Simulation summary

Crystal & Symmetry & Theory & Result \\
\hline
Mn2ScO4 & No. 74 & r2SCAN+U & closest Mn–O contact distance 1.98 Å; closest Sc–O contact distance 2.07 Å \\
Co2Ni & No. 139 & r²SCAN & minimum Co–Co interatomic distance 2.46 Å; minimum Ni–Ni interatomic distance 2.47 Å \\
Sn5F12 & No. 14 & r²SCAN & closest Sn–F contact distance 1.94 Å \\
Ca4Cu5P6 & No. 63 & r²SCAN & minimum P–P interatomic distance 2.22 Å; closest Cu–P contact distance 2.26 Å; closest Ca–P contact distance 2.86 Å \\